Computed values

Within DFT (PBEsol), Ge2 Ta3 (space group P4/mbm) is found to have a density of 14.06 g/cm³, an energy above competing phases of 74 meV/atom and a states at Fermi level of 0.62 per eV per atom.
As4 Ra4 Ti1 (space group P-43n) was studied in r2SCAN+rVV10, where its density equals 6.37 g/cm³, its energy above competing phases equals -57 meV/atom and its cohesive energy equals 3.89 eV/atom.
Within r2SCAN meta-GGA, Mg3Rh3Sn (space group R-3m) is found to have a density of 6.97 g/cm³, an energy above competing phases of 7 meV/atom, a cohesive energy of 4.11 eV/atom and a states at Fermi level of 0.15 per eV per atom.
Ni3 Sc1 Zn9 (space group C2/m) was studied in r2SCAN meta-GGA, where its density equals 7.57 g/cm³, its energy above competing phases equals -2 meV/atom, its cohesive energy equals 2.66 eV/atom and its states at Fermi level equals 0.38 per eV per atom.
O6 Si1 Sr1 Te1 (space group P312) was studied in r2SCAN meta-GGA, where its density equals 4.89 g/cm³, its energy above competing phases equals 7 meV/atom and its cohesive energy equals 5.16 eV/atom.
Within DFT (PBEsol), B3 Hf1 Nb1 (space group Cmcm) is found to have a density of 9.78 g/cm³, an energy above competing phases of 11 meV/atom and a states at Fermi level of 0.14 per eV per atom.
Within r2SCAN meta-GGA, Ce1 Hf3 O8 (space group P-1) is found to have a density of 9.10 g/cm³, an energy above competing phases of 62 meV/atom and a cohesive energy of 7.53 eV/atom.
Within r2SCAN+U, O4 W1 Y1 (space group Cmmm) is found to have a density of 7.13 g/cm³ and an energy above competing phases of 74 meV/atom.
F7 Sm1 Sn1 (space group P21/c) was studied in r2SCAN meta-GGA, where its density equals 4.88 g/cm³ and its energy above competing phases equals -61 meV/atom.
Within r2SCAN meta-GGA, Al2 As3 Ga1 (space group Cc) is found to have a density of 4.22 g/cm³, an energy above competing phases of 3 meV/atom and a cohesive energy of 3.67 eV/atom.
Cd1 S5 Zn4 (space group P3m1) was studied in r2SCAN+rVV10, where its density equals 4.35 g/cm³, its energy above competing phases equals 23 meV/atom and its cohesive energy equals 3.26 eV/atom.
Within r2SCAN+rVV10, La8 P4 S3 (space group R-3m) is found to have a density of 5.24 g/cm³, an energy above competing phases of 31 meV/atom, a cohesive energy of 5.80 eV/atom and a states at Fermi level of 0.51 per eV per atom.
Within r2SCAN meta-GGA, Pt2 Ti1 (space group Immm) is found to have a density of 15.90 g/cm³, an energy above competing phases of 43 meV/atom, a cohesive energy of 6.29 eV/atom and a states at Fermi level of 0.57 per eV per atom.
Er2 Se4 Sr1 (space group Pnma) was studied in r2SCAN+rVV10, where its density equals 6.53 g/cm³ and its energy above competing phases equals -35 meV/atom. Experiment gives Er2 Se4 Sr1 (Pnma) a density of 6.44 g/cm³ (CaFe2O4 type, X-ray density).
Within r2SCAN meta-GGA, Fe2TaGa (space group Fm-3m) is found to have a density of 11.30 g/cm³, an energy above competing phases of 56 meV/atom, a cohesive energy of 5.18 eV/atom and a states at Fermi level of 0.40 per eV per atom.
Within r2SCAN meta-GGA, Ho2CuSi3 (space group Fmmm) is found to have a density of 7.23 g/cm³, an energy above competing phases of -41 meV/atom and a states at Fermi level of 0.25 per eV per atom.
As1 Ga1 S1 Zn1 (space group R3m) was studied in r2SCAN+rVV10, where its density equals 4.78 g/cm³, its energy above competing phases equals 41 meV/atom and its cohesive energy equals 3.37 eV/atom.
Within r2SCAN meta-GGA, As1 Pd3 (space group Pnma) is found to have a density of 10.42 g/cm³, an energy above competing phases of 20 meV/atom, a cohesive energy of 4.14 eV/atom and a states at Fermi level of 0.37 per eV per atom. In the lab, As1 Pd3 (Fe3P type, I-4) shows a density of 10.91 g/cm³ (X-ray density).
Mo1 Pb1 Ti2 (space group P4/mmm) was studied in r2SCAN meta-GGA, where its density equals 9.28 g/cm³, its energy above competing phases equals -11 meV/atom, its cohesive energy equals 4.61 eV/atom and its states at Fermi level equals 0.61 per eV per atom.
Within r2SCAN meta-GGA, α-Zn2V2O7 (space group C2/c) is found to have a density of 3.95 g/cm³, an energy above competing phases of -20 meV/atom and a cohesive energy of 5.17 eV/atom.
Within r2SCAN0, F48 Pd1 Sn8 Sr7 (space group Fm-3m) is found to have a density of 3.31 g/cm³ and an energy above competing phases of 15 meV/atom.
Within r2SCAN+rVV10, H1 I1 Rb2 S1 (space group P21/m) is found to have a density of 3.18 g/cm³, an energy above competing phases of 13 meV/atom and a cohesive energy of 2.93 eV/atom.
Within r2SCAN+rVV10, TiWRe2 (space group Fm-3m) is found to have a density of 16.70 g/cm³, an energy above competing phases of -71 meV/atom, a cohesive energy of 7.72 eV/atom and a states at Fermi level of 0.28 per eV per atom.
Within DFT (PBEsol), Pd72 Si23 W1 (space group P1) is found to have a density of 10.31 g/cm³, an energy above competing phases of 18 meV/atom and a states at Fermi level of 0.25 per eV per atom.